Task: estimate the r2SCAN result for a Sb atom occupying a Sn lattice site (site 2 of 2) in hafnium tin oxide HfSn3O8 (C222) (1 in 12).
Answer: lattice constant a 5.644 Å, lattice constant b 10.43 Å, lattice constant c 5.643 Å, mean distance from the doped site to its 6 nearest neighbours 2.057 Å and change in volume per atom 0.742 %

Q: What does PBEsol give for a Tl atom occupying a Sn lattice site (site 1 of 3) in ordered Sn0.375Ge0.625 (P3m1) (1 in 12)?
A: The lattice constant a is 4.239 Å, the lattice constant c is 13.95 Å, the mean distance from the doped site to its 4 nearest neighbours is 2.626 Å and the change in volume per atom is 0.064 %.

Q: What does PBE give for S substituting for N (next to 3 Ge and 1 Zn) in ZnGeN2 (R3m) (1 in 14)?
A: The lattice constant a is 3.303 Å, the lattice constant c is 16.11 Å, the mean distance from the doped site to its 4 nearest neighbours is 2.360 Å and the change in volume per atom is 5.910 %.

Task: estimate the r2SCAN result for the zirconium tungsten molybdenum nitride Zr3WMo2N6 (P1).
Answer: lattice constant a 5.146 Å, lattice constant b 5.146 Å and lattice constant c 6.528 Å

Task: estimate the PBE result for FeNiB2 (Pmn21).
Answer: lattice constant a 3.075 Å, lattice constant b 5.195 Å, lattice constant c 3.960 Å, density 7.149 g/cm³, mean distance to the nearest neighbour 1.966 Å and shortest distance between two atoms 1.846 Å

Task: estimate the PBEsol result for Ca substituting for Y (20-fold site) in YCo4B (P6/mmm) (1 in 6).
Answer: lattice constant a 4.941 Å, lattice constant c 6.728 Å, mean distance from the doped site to its 20 nearest neighbours 3.078 Å and change in volume per atom 0.304 %

Task: estimate the PBE result for a Pb atom occupying a Ti lattice site in TiSi2TaC4 (P3m1) (1 in 4).
Answer: lattice constant a 3.233 Å, lattice constant c 11.00 Å, mean distance from the doped site to its 4 nearest neighbours 2.238 Å and change in volume per atom 2.195 %

Task: estimate the PBEsol result for an Ag atom occupying a Ru lattice site in orthorhombic RuB2 (1 in 16).
Answer: lattice constant a 2.853 Å, lattice constant b 4.642 Å, lattice constant c 4.039 Å, mean distance from the doped site to its 8 nearest neighbours 2.268 Å and change in volume per atom 0.860 %

Q: What does PBEsol give for a Bi atom occupying a Sb lattice site (5-fold site) in strontium copper antimonide SrCu2Sb2 (P4/nmm) (25% Bi)?
A: The lattice constant a is 4.556 Å, the lattice constant c is 10.73 Å, the mean distance from the doped site to its 5 nearest neighbours is 2.698 Å and the change in volume per atom is 2.309 %.

Task: estimate the LDA result for a Ni atom occupying a Co lattice site in intermetallic FeCo2Pt (C2/m) (5.56% Ni).
Answer: lattice constant a 8.325 Å, lattice constant b 2.580 Å, lattice constant c 4.396 Å, mean distance from the doped site to its 12 nearest neighbours 2.545 Å and change in volume per atom -0.021 %

Task: estimate the PBEsol result for a Ga atom occupying an Al lattice site (next to 6 Al, 2 Co, 2 Rh and 4 Ru) in intermetallic Ru4RhCoAl6 (P4mm) (16.7% Ga).
Answer: lattice constant a 4.189 Å, lattice constant c 8.880 Å, mean distance from the doped site to its 14 nearest neighbours 2.729 Å and change in volume per atom 0.287 %

Q: What does PBEsol give for the indium gallium aluminum phosphide InGaAlP3 (C2221)?
A: The lattice constant a is 5.584 Å, the lattice constant b is 16.84 Å, the lattice constant c is 5.586 Å, the density is 3.851 g/cm³, the mean distance to the nearest neighbour is 2.397 Å and the shortest distance between two atoms is 2.370 Å.